Simulation summary

| Compound | Space group | Theory | Result |
|---|---|---|---|
| CuNi3O6 | Cmmm | r2SCAN+U | ε″ (interband, 3 eV) 9.6; ε″ (interband, 5 eV) 4.0 |
| NbSiAs | P4/nmm | r2SCAN | ε″ (interband, 3 eV) 25; ε″ (interband, 5 eV) 18 |
| Y8PSe4S3 | R-3m | r2SCAN | ε″ (interband, 3 eV) 2.3; ε″ (interband, 5 eV) 6.5 |
| Y4AgTe2Se | P2/m | r2SCAN+rVV10 | ε″ (interband, 3 eV) 6.2; ε″ (interband, 5 eV) 7.7 |
| Ni3PtGa3Al | R3 | r2SCAN | ε″ (interband, 3 eV) 14; ε″ (interband, 5 eV) 11 |
| BaAlSn3 | I4mm | r2SCAN | ε″ (interband, 0.5 eV) 39; ε″ (interband, 0.75 eV) 11; ε″ (interband, 1 eV) 9.4; ε″ (interband, 1.25 eV) 13; ε″ (interband, 1.5 eV) 20; ε″ (interband, 2 eV) 22 |
| La6Ag5Zn | Immm | r2SCAN | ε″ (interband, 3 eV) 7.1; ε″ (interband, 5 eV) 4.7 |
| Ca6Al7 | R-3m | r2SCAN | ε″ (interband, 3 eV) 9.1; ε″ (interband, 5 eV) 4.0 |
| Ca2GaAl2 | C2/m | r2SCAN | ε″ (interband, 0.5 eV) 29; ε″ (interband, 0.75 eV) 22; ε″ (interband, 1 eV) 27; ε″ (interband, 1.25 eV) 26; ε″ (interband, 1.5 eV) 26; ε″ (interband, 2 eV) 22 |
| Mg2Pd5In | Pbam | r2SCAN | ε″ (interband, 0.5 eV) 26; ε″ (interband, 0.75 eV) 26; ε″ (interband, 1 eV) 36; ε″ (interband, 1.25 eV) 46; ε″ (interband, 1.5 eV) 37; ε″ (interband, 2 eV) 18 |
| Zr2AgZn | P4mm | r2SCAN | ε″ (interband, 3 eV) 14; ε″ (interband, 5 eV) 7.5 |
| Y2Mg3Cu2 | C2/m | r2SCAN | ε″ (interband, 3 eV) 6.3; ε″ (interband, 5 eV) 4.5 |
| MgIn6Bi | C2/m | r2SCAN | ε″ (interband, 0.5 eV) 112; ε″ (interband, 0.75 eV) 91; ε″ (interband, 1 eV) 87; ε″ (interband, 1.25 eV) 58; ε″ (interband, 1.5 eV) 41; ε″ (interband, 2 eV) 24 |
| MgAg2Au | I-4m2 | r2SCAN | ε″ (interband, 3 eV) 4.4; ε″ (interband, 5 eV) 3.9 |
| LaIrPtGa2 | P4/nmm | r2SCAN | ε″ (interband, 3 eV) 11; ε″ (interband, 5 eV) 7.4 |
| Mg3Cu4Ga4 | Immm | r2SCAN | ε″ (interband, 3 eV) 12; ε″ (interband, 5 eV) 3.9 |
| YAg6Al4 | P-6m2 | r2SCAN | ε″ (interband, 3 eV) 12; ε″ (interband, 5 eV) 4.7 |
| WP | P-6m2 | r2SCAN | ε″ (interband, 0.5 eV) 2.5; ε″ (interband, 0.75 eV) 7.1; ε″ (interband, 1 eV) 6.7; ε″ (interband, 1.25 eV) 6.3; ε″ (interband, 1.5 eV) 7.7; ε″ (interband, 2 eV) 17 |
| Cu2AuAl | P4/mmm | r2SCAN | ε″ (interband, 0.5 eV) 33; ε″ (interband, 0.75 eV) 12; ε″ (interband, 1 eV) 4.3; ε″ (interband, 1.25 eV) 2.7; ε″ (interband, 1.5 eV) 2.8; ε″ (interband, 2 eV) 7.9 |
| Y2NiIrIn4 | Amm2 | r2SCAN | ε″ (interband, 3 eV) 14; ε″ (interband, 5 eV) 8.4 |
| Pd2Au6Al | C2/m | r2SCAN | ε″ (interband, 0.5 eV) 80; ε″ (interband, 0.75 eV) 34; ε″ (interband, 1 eV) 19; ε″ (interband, 1.25 eV) 11; ε″ (interband, 1.5 eV) 8.6; ε″ (interband, 2 eV) 8.6 |
| IrPd3Sn4 | Pm | r2SCAN | ε″ (interband, 0.5 eV) 50; ε″ (interband, 0.75 eV) 33; ε″ (interband, 1 eV) 29; ε″ (interband, 1.25 eV) 28; ε″ (interband, 1.5 eV) 24; ε″ (interband, 2 eV) 23 |
| La3Ni2Ir7 | R-3m | r2SCAN | ε″ (interband, 3 eV) 17; ε″ (interband, 5 eV) 8.2 |
| Y2AsS | R-3m | r2SCAN | ε″ (interband, 0.5 eV) 5.5; ε″ (interband, 0.75 eV) 1.4; ε″ (interband, 1 eV) 0.58; ε″ (interband, 1.25 eV) 0.33; ε″ (interband, 1.5 eV) 0.26; ε″ (interband, 2 eV) 0.99 |
| Sr4PdPt | I41/amd | r2SCAN | ε″ (interband, 3 eV) 2.7; ε″ (interband, 5 eV) 4.7 |
| LaIrCN | P4/nmm | r2SCAN | ε″ (interband, 3 eV) 15; ε″ (interband, 5 eV) 10 |
| MnNi4Pt | F-43m | r2SCAN | ε″ (interband, 0.5 eV) 85; ε″ (interband, 0.75 eV) 42; ε″ (interband, 1 eV) 35; ε″ (interband, 1.25 eV) 33; ε″ (interband, 1.5 eV) 33; ε″ (interband, 2 eV) 27 |
| ordered IrIn0.5Ga0.5 | P4/mmm | r2SCAN | ε″ (interband, 3 eV) 11; ε″ (interband, 5 eV) 7.8 |
| Mg3TiPt12 | P4/mmm | r2SCAN | ε″ (interband, 0.5 eV) 53; ε″ (interband, 0.75 eV) 53; ε″ (interband, 1 eV) 40; ε″ (interband, 1.25 eV) 36; ε″ (interband, 1.5 eV) 34; ε″ (interband, 2 eV) 35 |
| RuIr3 | Pm-3m | r2SCAN | ε″ (interband, 3 eV) 21; ε″ (interband, 5 eV) 6.9 |
| CaPd2Ag4 | I4/mmm | r2SCAN | ε″ (interband, 3 eV) 8.0; ε″ (interband, 5 eV) 4.1 |
| Ca2Zn4In3Ga | P-4m2 | r2SCAN | ε″ (interband, 0.5 eV) 25; ε″ (interband, 0.75 eV) 22; ε″ (interband, 1 eV) 15; ε″ (interband, 1.25 eV) 14; ε″ (interband, 1.5 eV) 19; ε″ (interband, 2 eV) 24 |